Computed values

## Sc₂VIr₅C₂ (space group P4/mbm, No. 127)
GGA-PBE results
a-axis length: 9.149 Å
c-axis length: 3.222 Å

## ordered Sn₀.₅Si₀.₅O₂ (space group Pc, No. 7)
GGA-PBEsol results
a-axis length: 5.231 Å
b: 5.325 Å
c-axis length: 9.097 Å
mass per unit volume: 3.375 g cm⁻³
average nearest-neighbor distance: 1.686 Å
cell angle beta (conventional cell): 125.1 °

## CdZn₂In₂O₆ (space group R3m, No. 160)
GGA-PBEsol results
a-axis length: 3.460 Å
c-axis length: 42.95 Å
mass per unit volume: 6.361 g cm⁻³
average nearest-neighbor distance: 2.045 Å

## ordered SnSe₀.₈Te₀.₂ (space group C2/m, No. 12), at 0.5 GPa
r²SCAN results
a-axis length: 14.21 Å
b: 4.294 Å
c-axis length: 10.52 Å
mass per unit volume: 6.163 g cm⁻³
average nearest-neighbor distance: 2.978 Å
average of the 6 shortest interatomic distances from the Sn site: 3.036 Å